Compound  Symmetry  System  observed  Theory  Remark  Result
In7P6Sb  R3m  -  -  r2SCAN+D4  -  volume 27 Å³ per atom
ordered Si₀.₅Sn₀.₅  Iba2, no. 45  -  -  SCAN+rVV10  -  density of states within about 0.2 eV of the Fermi level 0.170 states/eV per atom
TlCoF₆  R3̄, no. 148  -  -  r²SCAN  doubtful: the run may have ended in a false, metastable or unconverged electronic or spin state  lowest optical phonon at the zone centre (negative if imaginary) -838.5 cm⁻¹
YTiRuAg  P4mm, no. 99  in the YScRuAg lattice  -  GGA-PBEsol  -  resistivity times mean free path, ρλ (in the basal plane) 12.02 10⁻¹⁶ Ω m²; resistivity times mean free path, ρλ (along c) 13.94 10⁻¹⁶ Ω m²
ordered Sn₀.₅Ge₀.₅  P3m1, no. 156  +1.5% biaxial (112̄0) strain at constant perpendicular cell length  -  MACE-MPA-0+D3(BJ) (machine-learned potential)  -  energy relative to the unstrained cell 5.179 meV/atom; mean in-plane stress, positive in tension 1.865 GPa
RbGeSbBr6  P312  -  -  SevenNet-l3i5 (machine-learned potential)  -  elastic constant C44 4.24 GPa; Poisson's ratio (Hill average) 0.308; longitudinal speed of sound in a polycrystal 2.134 km/s; transverse speed of sound in a polycrystal 1.124 km/s; elastic Debye temperature 109.3 K
MgAl₂B₆  P6/mmm, no. 191  -  -  GGA-PBEsol  -  density of states within about 0.2 eV of the Fermi level 0.093 states/eV per atom
MnCu₂Al  Fm3̄m, no. 225  in the MnNi₂Al lattice  unstrained MnCu2Al (Heusler, Fm-3m): band gap = 0 eV (metallic, no gap)  TM  -  calculated band gap 0.0 eV